α-Al2O3 [R-3c, #167], Zn_Al defect, charge -1, atom: Al with 6 O at 1.90 to 1.92 Å, 2.7 Å from the defect | r2SCAN ΔSCF (remark: such values missed their lab check, which had only other elements) | Al 2p core-level shift relative to the perfect crystal: -0.64 eV | Al 2p initial-state CLS vs. defect-free bulk: -0.63 eV | final-state contribution to the Al 2p core-level shift relative to the perfect crystal: -0.01 eV